compound; symmetry; case; theory; theoretical bandgap energy [eV]
Al2AsSb; P3m1; at 2 GPa; WC; 0.35